{"compound": "TaW(010) surface", "space_group": "Cmmm", "system": "11.6 Å thick", "method": "DFT (PBE)", "DOS near EF (about ±0.2 eV) [states/eV per atom]": 0.813}